Calculated properties

crystal & symmetry & system & method & remark & result \\
\hline
SbI$_3$ & - & 2D form, ε$_{biax}$ = -1.6% in plane & r2SCAN meta-GGA & - & energy difference ΔE with respect to the unstrained lattice 2.112 meV atom⁻¹; average in-plane stress σ$_{2D}$ (+ tensile, − compressive) -0.341 N/m \\
SnCdLi$_2$S$_4$ & Pmn2$_1$ & (001) biaxial strain, ε = +3.6% & r2SCAN meta-GGA & - & energy difference ΔE with respect to the unstrained lattice 13.37 meV atom⁻¹; direction-averaged in-plane stress σ$_{ip}$ (positive for tension) 2.462 GPa \\
AlTi & P$\bar{6}$m2 & (0001) biaxial strain, ε = +2% & EAM (force field) & - & energy difference ΔE with respect to the unstrained lattice 7.572 meV atom⁻¹; direction-averaged in-plane stress σ$_{ip}$ (positive for tension) 3.504 GPa \\
HfGeSi$_2$O$_8$ & I$\bar{4}$m2 & (001) biaxial strain, ε = -1% & GGA-PBEsol & doubtful & energy difference ΔE with respect to the unstrained lattice 2.480 meV atom⁻¹ \\
ordered Mg$_{0.5}$Zn$_{0.5}$O & Cm & (001) biaxial strain, ε = -1.5% & PET-OMAD-S+D3(BJ) (machine-learned potential) & - & energy difference ΔE with respect to the unstrained lattice 2.728 meV atom⁻¹; direction-averaged in-plane stress σ$_{ip}$ (positive for tension) -2.579 GPa \\
ordered ZnS$_{0.5}$Se$_{0.5}$ & P3m1 & (0001) biaxial strain, ε = -1.2% & MACE-MPA-0 (machine-learned potential) & - & energy difference ΔE with respect to the unstrained lattice 2.638 meV atom⁻¹; direction-averaged in-plane stress σ$_{ip}$ (positive for tension) -1.633 GPa \\
Zn$_2$CdMg$_3$O$_6$ & Cm & (001) biaxial strain, ε = -1% & GGA-PBEsol & - & energy difference ΔE with respect to the unstrained lattice 1.230 meV atom⁻¹; direction-averaged in-plane stress σ$_{ip}$ (positive for tension) -1.564 GPa \\
Ru$_2$BiKO$_6$ & Imm2 & uniaxial [001] strain of -1.5% & GGA-PBEsol & doubtful & energy difference ΔE with respect to the unstrained lattice 1.367 meV atom⁻¹; stress along the uniaxial loading direction (positive for tension) -2.206 GPa \\
Be$_3$Na$_2$S$_4$ & P$\bar{6}$m2 & (0001) biaxial strain, ε = +2.4% & GGA-PBEsol & - & energy difference ΔE with respect to the unstrained lattice 10.28 meV atom⁻¹; direction-averaged in-plane stress σ$_{ip}$ (positive for tension) 3.435 GPa \\
Sn$_2$CuAgNi$_4$ & R$\bar{3}$m & (0001) biaxial strain, ε = -1.6% & PET-OMat-S (machine-learned potential) & - & energy difference ΔE with respect to the unstrained lattice 6.177 meV atom⁻¹; direction-averaged in-plane stress σ$_{ip}$ (positive for tension) -4.467 GPa \\
AlTlSb$_2$ & P$\bar{4}$m2 & +3% shear, axes [100] and [001] & PET-OMAD-S (machine-learned potential) & - & energy difference ΔE with respect to the unstrained lattice 2.286 meV atom⁻¹; shear stress 0.753 GPa \\
Pt$_2$Si$_3$ & P6$_3$/mmc & +2.4% (0001) biaxial strain, out-of-plane dimension fixed & PET-MAD-S 1.6 (machine-learned potential) & - & energy difference ΔE with respect to the unstrained lattice 17.96 meV atom⁻¹; direction-averaged in-plane stress σ$_{ip}$ (positive for tension) 7.119 GPa \\
SiO$_2$ & P3$_1$21 & (0001) biaxial strain, ε = +3.6% & DFT-LDA & - & energy difference ΔE with respect to the unstrained lattice 6.302 meV atom⁻¹; direction-averaged in-plane stress σ$_{ip}$ (positive for tension) 2.484 GPa \\
ordered In$_{0.5}$Ga$_{0.5}$AlO$_3$ & Cm & (001) biaxial strain, ε = -0.5% & PET-MAD-S 1.6 (machine-learned potential) & - & energy difference ΔE with respect to the unstrained lattice 0.259 meV atom⁻¹; direction-averaged in-plane stress σ$_{ip}$ (positive for tension) -0.818 GPa \\
ordered Si$_{0.5}$Ge$_{0.5}$ & Cm & (010) biaxial strain, ε = -0.8% & MACE-MPA-0 (machine-learned potential) & - & energy difference ΔE with respect to the unstrained lattice 1.438 meV atom⁻¹; direction-averaged in-plane stress σ$_{ip}$ (positive for tension) -1.338 GPa \\
GeSi$_2$O$_6$ & C222 & +3.6% (100) biaxial strain, out-of-plane dimension fixed & GGA-PBEsol & - & energy difference ΔE with respect to the unstrained lattice 29.39 meV atom⁻¹; direction-averaged in-plane stress σ$_{ip}$ (positive for tension) 8.519 GPa \\
ordered Ga$_{0.875}$Al$_{0.125}$N & P3m1 & +2% (0001) biaxial strain, out-of-plane dimension fixed & GFN1-xTB (tight binding) & - & energy difference ΔE with respect to the unstrained lattice 7.315 meV atom⁻¹; direction-averaged in-plane stress σ$_{ip}$ (positive for tension) 4.269 GPa \\
Ni4GeSi3 & R3 & +2.4% biaxial strain in the (0001) plane & PET-OMat-S (machine-learned potential) & - & energy difference ΔE with respect to the unstrained lattice 7.226 meV atom⁻¹; direction-averaged in-plane stress σ$_{ip}$ (positive for tension) 3.935 GPa \\
Al$_2$CoIr & Fm$\bar{3}$m & uniaxial [111] strain of +1% & MACE-MPA-0 (machine-learned potential) & - & energy difference ΔE with respect to the unstrained lattice 1.253 meV atom⁻¹; stress along the uniaxial loading direction (positive for tension) 3.087 GPa \\
HgMg3S2Se2 & P3m1 & -2% biaxial strain in the (11-20) plane & TPSS & - & energy difference ΔE with respect to the unstrained lattice 4.379 meV atom⁻¹; direction-averaged in-plane stress σ$_{ip}$ (positive for tension) -1.301 GPa \\
CrBaSb$_2$ & I4/mmm & uniaxial [001] strain of -0.75% & SevenNet-0 (machine-learned potential) & - & energy difference ΔE with respect to the unstrained lattice 0.171 meV atom⁻¹; stress along the uniaxial loading direction (positive for tension) -0.243 GPa \\
AlInO$_3$ & Imma & (010) biaxial strain, ε = -1% & GGA-PBE & - & energy difference ΔE with respect to the unstrained lattice 2.835 meV atom⁻¹; direction-averaged in-plane stress σ$_{ip}$ (positive for tension) -4.160 GPa \\
Mn$_3$CdSe$_4$ & P3m1 & (0001) biaxial strain, ε = +0.8% & MACE-MPA-0 (machine-learned potential) & - & energy difference ΔE with respect to the unstrained lattice 0.764 meV atom⁻¹; direction-averaged in-plane stress σ$_{ip}$ (positive for tension) 0.555 GPa \\
Ga2AlSb3 & P3m1 & +2% biaxial strain in the (10-10) plane & r2SCAN meta-GGA & - & energy difference ΔE with respect to the unstrained lattice 8.324 meV atom⁻¹; direction-averaged in-plane stress σ$_{ip}$ (positive for tension) 2.229 GPa \\
SnGeO4 & P21/c & -1.6% biaxial strain in the (001) plane & rigid-ion Morse (force field) & - & energy difference ΔE with respect to the unstrained lattice 9.182 meV atom⁻¹; direction-averaged in-plane stress σ$_{ip}$ (positive for tension) -9.505 GPa \\
goethite (HFeO$_2$) & Pnma & +3% (010) biaxial strain, out-of-plane dimension fixed & SevenNet-0 (machine-learned potential) & - & energy difference ΔE with respect to the unstrained lattice 11.54 meV atom⁻¹; direction-averaged in-plane stress σ$_{ip}$ (positive for tension) 6.346 GPa \\
Hf2S3Se & - & sheet, +0.75% uniaxial strain in its plane, at right angles to a shortest lattice vector & RPBE & - & energy difference ΔE with respect to the unstrained lattice 0.438 meV atom⁻¹; uniaxial membrane stress (negative in compression) 0.531 N/m \\
Zn$_2$PCl & P3m1 & (0001) biaxial strain, ε = -3.6% & MACE-MPA-0+D3(BJ) (machine-learned potential) & - & energy difference ΔE with respect to the unstrained lattice 27.96 meV atom⁻¹; direction-averaged in-plane stress σ$_{ip}$ (positive for tension) -5.861 GPa \\
GeSi5C6 & P3m1 & -1.5% biaxial strain in the (0001) plane & SevenNet-l3i5 (machine-learned potential) & - & energy difference ΔE with respect to the unstrained lattice 7.851 meV atom⁻¹; direction-averaged in-plane stress σ$_{ip}$ (positive for tension) -7.929 GPa \\
HfZr2O6 & C2 & +2.4% uniaxial strain along [100], other dimensions held & GGA-PBE & - & energy difference ΔE with respect to the unstrained lattice 4.047 meV atom⁻¹; stress along the uniaxial loading direction (positive for tension) 2.131 GPa \\
SnCdCu$_2$O$_4$ & C2/m & (001) biaxial strain, ε = +0.75% & GGA-PBEsol & - & energy difference ΔE with respect to the unstrained lattice 0.976 meV atom⁻¹; direction-averaged in-plane stress σ$_{ip}$ (positive for tension) 1.646 GPa \\
β-Li$_2$SO$_4$ & P2$_1$/c & uniaxial [010] strain of -2% & GGA-PBE & - & energy difference ΔE with respect to the unstrained lattice 1.046 meV atom⁻¹; stress along the uniaxial loading direction (positive for tension) -1.135 GPa \\